gaseous SbH2(NEt2), name: (diethylamido)dihydridoantimony by ωB97M-V//ωB97X-D3(BJ) (remark: the ion is at best metastable) → Sb 5p weight in the excess-electron MO of the relaxed anion 59 %, N 2p weight in the excess-electron MO of the relaxed anion 17 %, H 1s weight in the excess-electron MO of the relaxed anion 13 %, fraction of the excess-electron orbital not spanned by the occupied free-atom shells at the anion equilibrium geometry 5 %, excess-electron orbital RMS radius (optimised anion) 2.2 angstrom